Computed values

compound; case; theory; result
w-aluminum nitride; Ti_Al–S_N complex, charge q = 0, electron spin 1, symmetry ≈ C_3v; r2SCAN on HSE06 geometries; "summed spin population Σρ(Al) 0.24 electrons; summed spin population Σρ(N) 0.24 electrons; summed spin population Σρ(S) 0.08 electrons; summed spin population Σρ(Ti) 1.43 electrons"
alpha-aluminum oxide; La_Al–Ge_Al complex, +2 charge state, S = 1/2, symmetry close to C1; DD-PBE0 on HSE06 geometries; "summed spin population Σρ(Al) -0.02 electrons; summed spin population Σρ(Ge) 0.00 electrons; summed spin population Σρ(La) 0.03 electrons; summed spin population Σρ(O) 0.99 electrons"